DFT results

Rh(acac)(cod) adsorbed on Rh(211), acac: acetylacetonate, cod: 1,5-cyclooctadiene by rev-vdW-DF2 → longest Rh-C bond length in the adsorbate 2.13 Å